Computed values

formula  symmetry  theory  result
C₁₁H₁₁NO₄  P-1  r2SCAN + SOC  valence-band spin-splitting energy 0.00 meV; coefficient α of the SOC-induced valence-band spin splitting 0.00 eV Å; conduction-electron spin splitting 0.00 meV; conduction-band spin-splitting coefficient α 0.00 eV Å
KAg(SO₄)₂  P-1  r2SCAN + SOC  valence-band spin-splitting energy 0.00 meV; coefficient α of the SOC-induced valence-band spin splitting 0.00 eV Å; conduction-electron spin splitting 0.00 meV; conduction-band spin-splitting coefficient α 0.00 eV Å
LiCeCuP2  P3m1  r2SCAN + SOC  valence-band spin-splitting energy 11 meV; coefficient α of the SOC-induced valence-band spin splitting 0.17 eV Å; conduction-electron spin splitting 8 meV
C₁₂H₁₇N₄O₆P  Pmn2₁  r2SCAN + SOC  valence-band spin-splitting energy 0.00 meV; conduction-electron spin splitting 0.00 meV